DFT results

A neutral vacant Mg site (site 2 of 3) in Ba2Mg4GaSn3 (P-4m2, No. 115) (30-atom cell, from the pure elements) was studied in PBEsol (remark: doubtful: the cell's symmetry or starting geometry may have kept it from a lower structure), where its defect formation enthalpy ΔHf equals 1.93 eV.
A neutral He interstitial in Ag5Pb2O6 (P-31m) (39-atom cell, from the pure elements) was studied in MS-B86bl (remark: doubtful: it includes the strain energy of another functional's geometry), where its defect formation enthalpy ΔHf equals 1.15 eV.
A neutral vacant O site (site 2 of 4) in HfGe3O8 (P2/m, No. 10) (48-atom cell, from the pure elements) was studied in MACE-MPA-0 (machine-learned potential), where its defect formation enthalpy ΔHf equals 3.70 eV.
Within rVV10, a neutral Al-on-In antisite in ordered In0.5Al0.5S (Pnma, No. 62) (32-atom cell, from the pure elements) is found to have a defect formation enthalpy ΔHf of 0.63 eV.
Within rVV10, a neutral Ru-on-Mg antisite in MgTaRuCo (F-43m) (32-atom cell, from the pure elements) (remark: doubtful: it includes the strain energy of another functional's geometry) is found to have a defect formation enthalpy ΔHf of 1.62 eV.
Within MACE-MPA-0 (machine-learned potential), the neutral Li interstitial in TiSi3TaC5 (P3m1, No. 156) (40-atom cell, from the pure elements) is found to have a defect formation enthalpy ΔHf of 0.71 eV.
Within r2SCAN, a neutral Mo vacancy (site 3 of 5) in WMo11 (Immm) (24-atom cell, Mo-rich) is found to have a defect formation enthalpy ΔHf of 3.34 eV.
Within r2SCAN+D3(BJ), a neutral Se-on-S antisite (site 2 of 3) in TaMoS3Se (R3m, No. 160) (24-atom cell, from the pure elements) is found to have a defect formation enthalpy ΔHf of 0.57 eV.
Within LDA, a neutral Ag-on-In antisite (8-fold site) in AgIn3 (Pm-3m, No. 221) (24-atom cell, In-rich) (remark: doubtful: it includes the strain energy of another functional's geometry) is found to have a defect formation enthalpy ΔHf of -0.03 eV.
A neutral vacant Cu site in CuHg2InSe4 (Cm, No. 8) (32-atom cell, from the pure elements) was studied in OFR2 (remark: doubtful: it includes the strain energy of another functional's geometry), where its defect formation enthalpy ΔHf equals 0.64 eV.
Within WC, a neutral Au vacancy in La2AuZnSi2 (P-6m2) (24-atom cell, from the pure elements) (remark: doubtful: it includes the strain energy of another functional's geometry) is found to have a defect formation enthalpy ΔHf of 2.25 eV.
A neutral vacant Sn site in ZrPdSn (P6_3/mmc, No. 194) (36-atom cell, from the pure elements) was studied in PBEsol, where its defect formation enthalpy ΔHf equals 2.39 eV.
The neutral C interstitial in Ir7Ga (Fm-3m, No. 225) (32-atom cell, Ga-rich) was studied in r2SCAN (remark: doubtful), where its defect formation enthalpy ΔHf equals 2.54 eV.
A neutral Pd-on-Li antisite in LiPd2 (Fd-3m, No. 227) (24-atom cell, Li-rich) was studied in LDA (remark: doubtful: it includes the strain energy of another functional's geometry), where its defect formation enthalpy ΔHf equals 1.88 eV.
Within r2SCAN, a neutral Ti-on-Mg antisite in MgTiCu4 (P4/mmm, No. 123) (24-atom cell, from the pure elements) is found to have a defect formation enthalpy ΔHf of -0.28 eV.
The neutral C interstitial in BaCuZn2 (R-3m, No. 166) (32-atom cell, from the pure elements) was studied in HSE06 (remark: doubtful: it includes the strain energy of another functional's geometry), where its defect formation enthalpy ΔHf equals 2.27 eV.
Within PET-OMat-S (machine-learned potential), a neutral vacant Al site in Sc5AlN6 (Pmmm, No. 47) (48-atom cell, from the pure elements) is found to have a defect formation enthalpy ΔHf of 6.76 eV.
Within AM05, a neutral Ti vacancy in TiSnS4 (P2221) (24-atom cell, from the pure elements) (remark: doubtful: it includes the strain energy of another functional's geometry) is found to have a defect formation enthalpy ΔHf of 5.20 eV.
A neutral vacant Cu site in ordered Cs0.5Li0.5CuBr2 (I222, No. 23) (32-atom cell, from the pure elements) was studied in PBEsol, where its defect formation enthalpy ΔHf equals 0.05 eV.
Within r2SCAN, a neutral Mg-on-Al antisite in MgGa2Al2 (I4/mmm, No. 139) (45-atom cell, from the pure elements) is found to have a defect formation enthalpy ΔHf of -0.16 eV.
A neutral Ba-on-K antisite in K2BaMo2O8 (R-3m) (26-atom cell, from the pure elements) was studied in PBEsol, where its defect formation enthalpy ΔHf equals -0.77 eV.
Within HSE06, a neutral vacant In site (next to 2 P and 2 Sb) in ordered InP0.5Sb0.5 (Ima2, No. 46) (32-atom cell, from the pure elements) (remark: doubtful: it includes the strain energy of another functional's geometry) is found to have a defect formation enthalpy ΔHf of 3.14 eV.
A neutral vacant O site (site 3 of 3) in Cs3MnO3 (P1, No. 1) (28-atom cell, from the pure elements) was studied in PBEsol, where its defect formation enthalpy ΔHf equals 4.27 eV.
Within HSE06, a neutral vacant B site (site 2 of 2) in huntite-type LaFe3B4O12 (40-atom cell, from the pure elements) (remark: not the ground state; doubtful: it includes the strain energy of another functional's geometry) is found to have a defect formation enthalpy ΔHf of 10.57 eV.
A neutral vacant As site (site 4 of 4) in ordered In0.2Ga0.8As0.8Sb0.2 (Cm, No. 8) (30-atom cell, from the pure elements) was studied in r2SCAN+rVV10+SOC, where its defect formation enthalpy ΔHf equals 3.71 eV.
A neutral vacant Se site (next to 3 Hf) in ordered Hf0.75Ti0.25SSe (P-3m1, No. 164) (36-atom cell, from the pure elements) was studied in r2SCAN+D3(BJ), where its defect formation enthalpy ΔHf equals 4.00 eV.
A neutral C interstitial in Ta8Mo (I4/mmm) (27-atom cell, from the pure elements) was studied in PET-OMAD-S (machine-learned potential), where its defect formation enthalpy ΔHf equals -0.98 eV.
A neutral Ba vacancy in Ba2MgBiO6 (Fm-3m) (30-atom cell, from the pure elements) was studied in PET-OMat-S (machine-learned potential), where its defect formation enthalpy ΔHf equals 8.71 eV.
A neutral vacant F site (site 3 of 3) in KFeAgF6 (C2, No. 5) (27-atom cell, from the pure elements) was studied in r2SCAN (remark: doubtful: the cells may be in different spin or electronic states, so their differences needn't come from the stated change), where its defect formation enthalpy ΔHf equals 2.36 eV.
Within MACE-MPA-0 (machine-learned potential), a neutral vacant La site in LaAg6Al2 (P4/mmm, No. 123) (36-atom cell, from the pure elements) is found to have a defect formation enthalpy ΔHf of 3.76 eV.
A neutral vacant Hf site (site 2 of 2) in Cu4Hf3Sn4 (I-42m, No. 121) (33-atom cell, from the pure elements) was studied in LDA (remark: doubtful: it includes the strain energy of another functional's geometry), where its defect formation enthalpy ΔHf equals 3.06 eV.
Within HSE06, a neutral vacant Sr site in Sr2ScRuO6 (R-3, No. 148) (30-atom cell, from the pure elements) (remark: not the ground state; doubtful: it includes the strain energy of another functional's geometry) is found to have a defect formation enthalpy ΔHf of 9.52 eV.